r2SCAN meta-GGA run on NaCd₄As₃ (sodium cadmium arsenide) (R3̄m) finished: formation enthalpy = -0.31 eV/atom
r2SCAN meta-GGA run on CuBeGeO₄ (Pccm) finished: maximum local magnetic moment = 0.66 μ_B, magnetisation μ_0M = 0.00 T, energy of the lowest non-ferromagnetic order relative to the ferromagnetic state = -20.7 meV per magnetic atom
LAK run on CaMgSi (calcium magnesium silicide) (Pnma) finished: theoretical density = 1.96 g cm⁻³, energy above the convex hull of competing phases = 137 meV per atom
r²SCAN+rVV10 run on BiO₂ (bismuth oxide) (C2/c) finished: modulus of rigidity = 52 GPa, Young's modulus (Y) = 132 GPa
r2SCAN meta-GGA run on Sr2MnUO6 (P21/c) (remark: the magnetic order is undecided) finished: total magnetic moment per atom = 0.50 μB/atom
HSE06 hybrid DFT run on ordered Mg₁.₅Zn₁.₅N₂ (P3m1) finished: total magnetic moment per atom = 0.00 μB/atom
r2SCAN meta-GGA run on hexagonal Fe₃Sn finished: formation enthalpy = 0.06 eV/atom
r2SCAN meta-GGA run on eta-phase (Nb₃Ni₂Si) finished: formation enthalpy = -0.42 eV/atom
r2SCAN meta-GGA run on Ga3PSe3 (Pc) finished: high-frequency dielectric constant ε_∞ (r2SCAN) = 7.65
r²SCAN+rVV10 run on Hg₃AsS₄Cl (P6₃mc) finished: theoretical density = 6.43 g cm⁻³, energy above the convex hull of competing phases = 6 meV per atom, cohesive energy per atom = 2.44 eV/atom
r2SCAN meta-GGA run on U₂OsC₂ (uranium osmium carbide) (I4/mmm) finished: theoretical density = 15.25 g cm⁻³, energy above the convex hull of competing phases = -53 meV per atom, cohesive energy per atom = 7.14 eV/atom, electronic DOS g(E_F) = 0.40 per eV per atom
r²SCAN+U run on CoPd₃Cl₈ (cobalt palladium chloride) (R3̄m) finished: formation enthalpy = -0.70 eV/atom